Simulation summary

bare Ru(0001), reaction Ru(cymene)(chd) → Ru(cymene)* + chd* (Ru(cymene)(chd) = (1,3-cyclohexadiene)(p-cymene)ruthenium) at a full inhibitor layer of acetylacetone (enol) (bound by Hacac → C5H7O2* + ½ H2; 2.5 per nm²), 1.57 nm² cell, gas at 10 Pa by transition-state theory on optB88-vdW//r²SCAN+rVV10 (remark: not checked against measurements; from a constrained structure, not a true saddle; its electronic state is in doubt; the final products' energy is unknown; the inhibitors move aside, over an unknown barrier; with estimated vibrations) -> log10 of the net rate per site in s⁻¹ at 150 °C, ignoring competing reactions -30.3, log10 of the net rate per site in s⁻¹ at 250 °C, ignoring competing reactions -25.0, log10 of the net rate per site in s⁻¹ at 350 °C, ignoring competing reactions -21.4
β-Si3N4(0001) with 6.0 × 10¹⁴ cm⁻² OH and 6.0 × 10¹⁴ cm⁻² NH, reaction O-H* + MoCp2H2 → O-MoH(C5H5)2* + H2 (MoCp2H2 = bis(cyclopentadienyl)dihydridomolybdenum), surface cell area 1.50 nm², p = 10 Pa by transition-state theory on optB88-vdW//r²SCAN+rVV10 (remark: r2SCAN+rVV10 missed its lab check on sticking probabilities; the slab has a lower form; with estimated vibrations) -> log10 of the net rate per site in s⁻¹ at 150 °C, ignoring competing reactions -7.0, log10 of the net rate per site in s⁻¹ at 250 °C, ignoring competing reactions -5.7, log10 of the net rate per site in s⁻¹ at 350 °C, ignoring competing reactions -4.8, log10 of the net rate per site in s⁻¹ at 450 °C, ignoring competing reactions -4.1
amorphous SiO2 with 4.1 OH per nm², reaction C6H4N3* + H2 → benzotriazole + H* at a full inhibitor layer of benzotriazole (bound by benzotriazole + OH* → C6H4N3* + H2O; 2.1 per nm²), 1.45 nm² cell, gas at 10 Pa by transition-state theory on HSE06-D3(BJ)//r²SCAN+rVV10 (remark: r2SCAN+rVV10 missed its lab check on layers' densities and losses; one patch of a glass that a learned potential made; the slab has a lower form) -> log10 of the net rate per site in s⁻¹ at 150 °C, ignoring competing reactions -15.9, log10 of the net rate per site in s⁻¹ at 250 °C, ignoring competing reactions -12.4, log10 of the net rate per site in s⁻¹ at 350 °C, ignoring competing reactions -10.0, log10 of the net rate per site in s⁻¹ at 450 °C, ignoring competing reactions -8.3
clean W(110) surface, reaction SiMe2(nOct)(NMe2) → SiMe2(nOct)* + NMe2* (SiMe2(nOct)(NMe2) = (dimethylamino)dimethyl(octyl)silane), surface cell area 1.48 nm², p = 10 Pa by transition-state theory on rev-vdW-DF2//r²SCAN+rVV10 (remark: this method missed its lab check on sticking probabilities; a lower path may exist; crowded by its periodic images; with estimated vibrations) -> log10 of the net rate per site in s⁻¹ at 150 °C, ignoring competing reactions 3.9, log10 of the net rate per site in s⁻¹ at 250 °C, ignoring competing reactions 4.2, log10 of the net rate per site in s⁻¹ at 350 °C, ignoring competing reactions 4.1, log10 of the net rate per site in s⁻¹ at 450 °C, ignoring competing reactions 2.8
amorphous TiO2 surface with an OH density of 4.1 nm⁻², reaction O-H* + Ru(tmm)(CO)3 → O-Ru(CO)3(tmm·H)* (Ru(tmm)(CO)3 = tricarbonyl(trimethylenemethane)ruthenium) at a full inhibitor layer of butanethiol (bound by BuSH + OH* → C4H9S* + H2O; 2.7 per nm²), less one molecule per cell,, surface cell area 1.46 nm², p = 10 Pa by transition-state theory on rev-vdW-DF2//r²SCAN+rVV10 (remark: not checked against measurements; one patch of a glass that a learned potential made; the product can fall back, so it assumes a further step that takes 1 s; with estimated vibrations) -> log10 of the net rate per site in s⁻¹ at 150 °C, ignoring competing reactions -7.1, log10 of the net rate per site in s⁻¹ at 250 °C, ignoring competing reactions -8.3, log10 of the net rate per site in s⁻¹ at 350 °C, ignoring competing reactions -9.2
amorphous HfO2 surface with an OH density of 6.7 nm⁻², reaction O-[C3H9Si]* + HfCp2Cl2 → O-Hf(C5H5)2Cl* + [C3H9Si]Cl (HfCp2Cl2 = dichlorobis(cyclopentadienyl)hafnium) at a full inhibitor layer of (dimethylamino)trimethylsilane (bound by SiMe3(NMe2) + H* → SiC3H9* + C2H7N; 2.5 per nm²), surface cell area 1.19 nm², p = 10 Pa by transition-state theory on optB88-vdW//r²SCAN+rVV10 (remark: not checked against measurements; a higher saddle may lie on the way; an unconfirmed saddle; one patch of a glass that a learned potential made; with estimated vibrations) -> log10 of the net rate per site in s⁻¹ at 150 °C, ignoring competing reactions -30.5, log10 of the net rate per site in s⁻¹ at 250 °C, ignoring competing reactions -24.8, log10 of the net rate per site in s⁻¹ at 350 °C, ignoring competing reactions -20.8
amorphous Al2O3 surface with an OH density of 7.2 nm⁻², reaction O-H* + SiCl4 → O-SiCl3* + HCl, surface cell area 1.11 nm², p = 10 Pa by transition-state theory on r²SCAN+rVV10 (remark: this method missed its lab check on sticking probabilities; a higher saddle may lie on the way; includes a surface proton's move; one patch of a glass that a learned potential made; other bonds change too; the slab has a lower form) -> log10 of the net rate per site in s⁻¹ at 150 °C, ignoring competing reactions 4.3, log10 of the net rate per site in s⁻¹ at 250 °C, ignoring competing reactions 4.2, log10 of the net rate per site in s⁻¹ at 350 °C, ignoring competing reactions 4.1, log10 of the net rate per site in s⁻¹ at 450 °C, ignoring competing reactions 3.8
clean TiN(100), reaction [C4H11O3Si]* + Ru(tmm)(CO)3 → [C4H11O3Si]Ru(tmm)(CO)2* + CO (Ru(tmm)(CO)3 = tricarbonyl(trimethylenemethane)ruthenium) at a full inhibitor layer of butyltrihydroxysilane (bound by Si(nBu)(OH)3 → SiC4H11O3* + ½ H2; 5.6 per nm²), less one molecule per cell,, surface cell area 1.78 nm², p = 10 Pa by transition-state theory on optB88-vdW//r²SCAN+rVV10 (remark: not checked against measurements; from a constrained structure, not a true saddle; the final products' energy is unknown; with estimated vibrations) -> log10 of the net rate per site in s⁻¹ at 150 °C, ignoring competing reactions -42.9, log10 of the net rate per site in s⁻¹ at 250 °C, ignoring competing reactions -35.2, log10 of the net rate per site in s⁻¹ at 350 °C, ignoring competing reactions -29.9
clean Cu(111) surface, reaction Hf(NMe2)4 → Hf(NMe2)3* + NMe2* (Hf(NMe2)4 = tetrakis(dimethylamido)hafnium) at a full inhibitor layer of hexafluoroacetylacetone (enol) (bound by Hhfac → C5HO2F6* + ½ H2; 2.7 per nm²), less one molecule per cell,, surface cell area 1.48 nm², p = 10 Pa by transition-state theory on optB88-vdW//r²SCAN+rVV10 (remark: not checked against measurements; the inhibitors move aside, over an unknown barrier; the product can fall back, so it assumes a further step that takes 1 s; with estimated vibrations) -> log10 of the net rate per site in s⁻¹ at 150 °C, ignoring competing reactions -22.2, log10 of the net rate per site in s⁻¹ at 250 °C, ignoring competing reactions -21.4, log10 of the net rate per site in s⁻¹ at 350 °C, ignoring competing reactions -20.9